Crystal, Case, Functional, Remark, Result
gas-phase reaction RuCpMe(CO)2 → RuCp(CO)2 + Me, -, CCSD(T)//PBE0-D3(BJ), not checked against measurements, bond dissociation enthalpy at 298 K 239.6 kJ/mol
gas-phase reaction ZrCpCl3 → ZrCpCl2 + Cl, -, ωB97M(2)//PBE0-D3(BJ), not checked against measurements, bond dissociation enthalpy at 298 K 459.0 kJ/mol
the gas-phase reaction SiH3(NHMe) → SiH3 + NHMe, -, ωB97M-V//PBE0-D3(BJ), not checked against measurements, bond dissociation enthalpy at 298 K 402.6 kJ/mol; Gibbs energy of reaction at 298 K and 1 bar 356 kJ/mol; Gibbs energy of reaction at 500 K and 1 bar 324 kJ/mol; Gibbs energy of reaction at 700 K and 1 bar 292 kJ/mol
gas-phase reaction InCl3(NCMe) → InCl3 + MeCN, NCMe: acetonitrile, r2SCAN-D4//PBE0-D3(BJ), this method missed its lab check, bond dissociation enthalpy at 298 K 88.6 kJ/mol
the gas-phase reaction GeCl3(dmp) → GeCl3 + dmp, dmp: 3-dimethylaminopropyl, PBE0-D3(BJ), not checked against measurements, bond dissociation enthalpy at 298 K 319.3 kJ/mol; reaction entropy at 298 K and 1 bar 216 J/(mol K)
gas-phase reaction LiCp → Li + Cp, -, ωB97M(2)//PBE0-D3(BJ), not checked against measurements, bond dissociation enthalpy at 298 K 360.7 kJ/mol
gas-phase reaction GeMe3(NMe2) → GeMe3 + NMe2, -, CCSD(T)//PBE0-D3(BJ), not checked against measurements, bond dissociation enthalpy at 298 K 325.8 kJ/mol
gas-phase reaction CoCl(CO)4 → CoCl(CO)3 + CO, -, PBE0-D3(BJ), this method missed its lab check; a ground state's spin is unsure, bond dissociation enthalpy at 298 K 23.8 kJ/mol; reaction entropy at 298 K and 1 bar 179 J/(mol K)
gas-phase reaction VCl4 → VCl3 + Cl, -, ωB97M-V//PBE0-D3(BJ), "unsure, as CCSD(T) disagrees", bond dissociation enthalpy at 298 K 275.8 kJ/mol; Gibbs energy of reaction at 298 K and 1 bar 233 kJ/mol; Gibbs energy of reaction at 500 K and 1 bar 204 kJ/mol; Gibbs energy of reaction at 700 K and 1 bar 175 kJ/mol
gas-phase reaction AuCl(OH2) → AuCl + H2O, -, r2SCAN-D4//PBE0-D3(BJ), this method missed its lab check, bond dissociation enthalpy at 298 K 121.8 kJ/mol
gas-phase reaction CH3F → CH2F + H, -, CCSD(T)//PBE0-D3(BJ), -, bond dissociation enthalpy at 298 K 421.8 kJ/mol
gas-phase reaction SnMe3(OMe) → SnMe3 + OMe, -, ωB97M-V//PBE0-D3(BJ), not checked against measurements, bond dissociation enthalpy at 298 K 337.1 kJ/mol; Gibbs energy of reaction at 298 K and 1 bar 290 kJ/mol; Gibbs energy of reaction at 500 K and 1 bar 256 kJ/mol; Gibbs energy of reaction at 700 K and 1 bar 223 kJ/mol
gas-phase reaction BMe2(iBu) → BMe2 + iBu, -, r2SCAN-D4//PBE0-D3(BJ), not checked against measurements, bond dissociation enthalpy at 298 K 385.3 kJ/mol
gas-phase reaction Co(acac)(cod) → Co(cod) + acac, "acac: acetylacetonato, cod: 1,5-cyclooctadiene", r2SCAN-D4//PBE0-D3(BJ), not checked against measurements; a ground state's spin is unsure, bond dissociation enthalpy at 298 K 411.8 kJ/mol
gas-phase reaction ScCp2Et → ScCp2 + Et, -, ωB97M-V//PBE0-D3(BJ), not checked against measurements, bond dissociation enthalpy at 298 K 244.6 kJ/mol; Gibbs energy of reaction at 298 K and 1 bar 183 kJ/mol; Gibbs energy of reaction at 500 K and 1 bar 143 kJ/mol; Gibbs energy of reaction at 700 K and 1 bar 104 kJ/mol
the gas-phase reaction Zr(nPr)4 → Zr(nPr)3 + nPr, -, ωB97M-V//PBE0-D3(BJ), not checked against measurements, bond dissociation enthalpy at 298 K 298.1 kJ/mol; Gibbs energy of reaction at 298 K and 1 bar 240 kJ/mol; Gibbs energy of reaction at 500 K and 1 bar 198 kJ/mol; Gibbs energy of reaction at 700 K and 1 bar 157 kJ/mol
gas-phase reaction Lu(OH)3 → Lu(OH)2 + OH, -, ωB97M-V//PBE0-D3(BJ), not checked against measurements, bond dissociation enthalpy at 298 K 505.2 kJ/mol; Gibbs energy of reaction at 298 K and 1 bar 463 kJ/mol; Gibbs energy of reaction at 500 K and 1 bar 433 kJ/mol; Gibbs energy of reaction at 700 K and 1 bar 403 kJ/mol
gas-phase reaction Se(NHtBu)2 → Se(NHtBu) + NHtBu, -, CCSD(T)//PBE0-D3(BJ), not checked against measurements, bond dissociation enthalpy at 298 K 209.6 kJ/mol
gas-phase reaction TiF(OMe)3 → TiF(OMe)2 + OMe, -, ωB97M-V//PBE0-D3(BJ), "not checked against measurements; unsure, as CCSD(T) disagrees", bond dissociation enthalpy at 298 K 376.4 kJ/mol; Gibbs energy of reaction at 298 K and 1 bar 321 kJ/mol; Gibbs energy of reaction at 500 K and 1 bar 280 kJ/mol; Gibbs energy of reaction at 700 K and 1 bar 239 kJ/mol
the gas-phase reaction SeHF → SeH + F, -, ωB97M(2)//PBE0-D3(BJ), -, bond dissociation enthalpy at 298 K 322.4 kJ/mol
the gas-phase reaction GePhCl3 → GeCl3 + Ph, -, PBE0-D3(BJ), not checked against measurements, bond dissociation enthalpy at 298 K 351.3 kJ/mol; reaction entropy at 298 K and 1 bar 182 J/(mol K)
gas-phase reaction Ti(GeH3)Cl3 → TiCl3 + GeH3, -, ωB97M(2)//PBE0-D3(BJ), not checked against measurements, bond dissociation enthalpy at 298 K 166.6 kJ/mol
gas-phase reaction ZnCl(hmds) → ZnCl + hmds, hmds: bis(trimethylsilyl)amido, ωB97M-V//PBE0-D3(BJ), "not checked against measurements; unsure, as CCSD(T) disagrees", bond dissociation enthalpy at 298 K 382.3 kJ/mol; Gibbs energy of reaction at 298 K and 1 bar 327 kJ/mol; Gibbs energy of reaction at 500 K and 1 bar 288 kJ/mol; Gibbs energy of reaction at 700 K and 1 bar 249 kJ/mol
gas-phase reaction BMe3(PH3) → BMe3 + PH3, -, r2SCAN-D4//PBE0-D3(BJ), this method missed its lab check, bond dissociation enthalpy at 298 K 13.4 kJ/mol
the gas-phase reaction Cu(guan)2 → Cu(guan) + guan, "guan: N,N'-diisopropyl-2-dimethylamidoguanidinato", r2SCAN-D4//PBE0-D3(BJ), not checked against measurements, bond dissociation enthalpy at 298 K 304.1 kJ/mol
gas-phase reaction Ru(acnac)2 → Ru(acnac) + acnac, acnac: 4-methylamino-3-penten-2-onato, PBE0-D3(BJ), not checked against measurements, bond dissociation enthalpy at 298 K 435.3 kJ/mol; reaction entropy at 298 K and 1 bar 232 J/(mol K)
gas-phase reaction AlMe2(NH2) → AlMe(NH2) + Me, -, CCSD(T)//PBE0-D3(BJ), not checked against measurements, bond dissociation enthalpy at 298 K 348.5 kJ/mol
the gas-phase reaction WCl2(NH2)4 → WCl2(NH2)3 + NH2, -, CCSD(T)//PBE0-D3(BJ), not checked against measurements, bond dissociation enthalpy at 298 K 199.9 kJ/mol
gas-phase reaction CoCp(C4H6) → Co(C4H6) + Cp, C4H6: butadiene, PBE0-D3(BJ), not checked against measurements; a ground state's spin is unsure, bond dissociation enthalpy at 298 K 363.2 kJ/mol; reaction entropy at 298 K and 1 bar 220 J/(mol K)
gas-phase reaction AlCl2(OiPr) → AlCl(OiPr) + Cl, -, CCSD(T)//PBE0-D3(BJ), not checked against measurements, bond dissociation enthalpy at 298 K 486.5 kJ/mol
the gas-phase reaction Cu(hfac)2(NHMe2) → Cu(hfac)2 + HNMe2, hfac: hexafluoroacetylacetonato, r2SCAN-D4//PBE0-D3(BJ), this method missed its lab check, bond dissociation enthalpy at 298 K 80.4 kJ/mol
the gas-phase reaction SiCl3(NSi2H6) → SiCl3 + NSi2H6, NSi2H6: disilylamido, r2SCAN-D4//PBE0-D3(BJ), not checked against measurements, bond dissociation enthalpy at 298 K 443.7 kJ/mol